{"compound": "hexagonal Ti2AlC(0001) on top of cubic AlAs(111)A", "method": "r²SCAN+rVV10", "minimum atom–atom distance between film and substrate [Å]": 2.65, "interfacial dipole shift [eV]": 1.18}
{"compound": "cubic Mg3NF3(100) on top of cubic Si(100)", "method": "r²SCAN+rVV10", "minimum atom–atom distance between film and substrate [Å]": 1.82, "interfacial dipole shift [eV]": -2.18}